With r2SCAN+rVV10, we obtain for InRh₂As [P2₁/c] a modulus of rigidity of 60 GPa and a Young's modulus of 160 GPa.
With HSE, we obtain for ZrNa₂Se₃ [C2/m] a calculated smallest valence-to-conduction band separation at the same k-point of 2.29 eV and a calculated SOC-corrected band gap of 1.99 eV.